Computed values

According to rev-vdW-DF2//r2SCAN+rVV10, the etch step (*CH2)2(*O)SiF + HF(g) + HF(g) → (*CH2)(*O)SiF2 + *CH3 + HF(g) (HF breaking the Si-C back bond, with a second HF as the proton's relay; CH2 in place of two of the site's O neighbours) on hydroxylated α-cristobalite SiO₂(101) surface with a single-silanol density of 4.9 OH/nm² (1.63 nm² surface cell) (remark: not checked against measurements) has a co-adsorption energy of both molecules before reaction (negative if bound) of -1.15 eV, a reaction energy (from the separated reactants to the separated products) of -0.81 eV, a reaction energy (from the separated reactants to the adsorbed products, before desorption) of -1.16 eV and a desorption energy of the gaseous product of 0.35 eV.